First-principles data

When BeZnO2 in Pmn21 is calculated with PBE, the largest Be–ligand distance in the first coordination shell is 1.752 Å.